Simulation summary

| compound | symmetry | system | functional | remark | result |
|---|---|---|---|---|---|
| Ta8AlP3 | P422 | - | DFT (PBEsol) | - | calculated band gap 0.00 eV |
| C2H4S2 | Pna2_1 | - | HSE06+D3 | - | lattice constant a 12.64 Å; lattice constant b 4.151 Å; lattice constant c 8.875 Å; density 1.315 g/cm³; mean distance to the nearest neighbour 1.274 Å; shortest distance from C to its first shell of neighbours 1.089 Å |
| Rb2SrCdP2 | P-4m2 | - | PET-OMAD-S (machine-learned potential) | - | elastic constant C44 9.30 GPa; Poisson's ratio (Hill average) 0.279; longitudinal speed of sound in a polycrystal 3.293 km/s; transverse speed of sound in a polycrystal 1.823 km/s; elastic Debye temperature 193.6 K |
| In4NPBi2 | P3m1 | - | DFT (PBEsol) | - | volume 25.9 Å³/atom |
| In3Al5Sb7As | R3m | constrained to the Ga3Al5Sb7As lattice | GW (G0W0@r2SCAN) | - | calculated band gap 0.56 eV |
| TlNbO4 | P2/c | constrained to the InNbO4 lattice | revTPSS | - | mean electron effective mass 0.83 m_e |
| HfNiSi3 | P2/m | - | r2SCAN meta-GGA | - | volume 14.7 Å³/atom |
| HfRhAgSn | F-43m | - | r2SCAN+SOC | - | density of states within about 0.2 eV of the Fermi level 0.243 states/eV per atom |
| TlOBr | Pmmn | - | r2SCAN-L | - | calculated band gap 0.84 eV |
| Mg3Hg3Se2Te4 | P3m1 | - | r2SCAN meta-GGA | - | volume 32.1 Å³/atom |
| Sn3TeSeS4 | - | 2D sheet | r2SCAN meta-GGA | doubtful | ionization energy 6.34 eV |
| Hf5PbSe8 | C2/m | under biaxial strain of +2% in the (100) plane, other dimensions fixed | r2SCAN+rVV10 | - | mean distance to the nearest neighbour 2.712 Å; shortest distance from Se to its first shell of neighbours 2.641 Å; longest distance from Se to its first shell of neighbours 3.125 Å |